Simulation summary

## InGaZnO4 [P2/m], Zn on Ga's site next to interstitial H, Ga and Zn ordered in rows, charge 0, Cs symmetry
DFT (r2SCAN) results
bond length H-O (at the defect): 0.973 Å
distance H···O (to the nearest acceptor that the defect's H faces): 1.883 Å
net spin moment: 0 μB

## an isolated pair of neutral Te and Xe atoms, lowest electronic state found
scalar-relativistic r2SCAN results
highest occupied orbital energy (1.4 Å apart): -4.41 eV
highest occupied orbital energy (1.5 Å apart): -4.49 eV
highest occupied orbital energy (1.6 Å apart): -4.57 eV
highest occupied orbital energy (1.8 Å apart): -4.72 eV
highest occupied orbital energy (2 Å apart): -4.85 eV
highest occupied orbital energy (2.2 Å apart): -4.95 eV

## clean rutile TiO2(110) surface, reaction Ti(HCOO)2* + HCOOH(g) → Ti(HCOO)3* + H* (on O) at a top Ti atom (originally bonded to 5 O), 1.15 nm² supercell
HSE06-D3(BJ)//r2SCAN+rVV10 results
remark: not checked against measurements; a state may be metastable; sensitive to the slab's thickness
reaction energy of the ligand's uptake: -0.67 eV

## gas-phase dissociation BH2(tBu) → BH(tBu) + H
B2GP-PLYP-D3(BJ)//ωB97X-D3(BJ) results
remark: not checked against measurements
bond dissociation energy at 0 K: 4.38 eV